First-principles data

With r²SCAN+rVV10, we obtain for a free-standing (010) film of 6 cation layers cut from monoclinic (P21/c) ZrO2 (with 1 × (3 O replaced by 2 N) on each face per 27 Å² cell) (remark: not checked against measurements; the k-mesh can miss a band edge) an average ionization potential of the two surfaces of 5.57 eV and a mean of the top- and bottom-surface EAs of 2.70 eV.

With r²SCAN+rVV10, we obtain for a slab model of the monoclinic Hf0.5Zr0.5O2 (010) surface (P21/c, free-standing, 5 cation layers) (layered order with Hf and Zr each on every other plane, no surface passivation) (remark: the same calculation in HSE06 missed its lab check; the k-mesh can miss a band edge) a mean bulk-based ionization potential (IP) of the top and bottom surfaces of 8.14 eV.

With r²SCAN+rVV10, we obtain for a slab model of the monoclinic ZrO2 (001) surface (P21/c, free-standing, 6 cation layers) (2×1 cell, bare, 2 La_Zr + 1 V_O per 54 Å² cell, dopants in the second cation layer) (remark: not checked against measurements; includes a lasting rearrangement of the host; the k-mesh can miss a band edge) an ionization energy (IE) on the side nearer the dopant atoms of 7.60 eV, an ionisation potential of the surface furthest from the dopants of 8.12 eV, an electron affinity of the surface near the dopants of 3.47 eV, an electron affinity E_ea of the film face away from the dopants of 3.99 eV and a calculated band-gap energy (counting any surface states) of 4.13 eV.

With r²SCAN+rVV10, we obtain for a free-standing (001) film of 10 cation layers cut from rutile (P42/mnm) TiO2 (2×2 cell, with 4 HF taken up on each face per 84 Å² cell) (remark: the same calculation in HSE06 missed its lab check; sensitive to the arrangement of H; the k-mesh can miss a band edge) a mean bulk-based ionization potential (IP) of the top and bottom surfaces of 7.52 eV.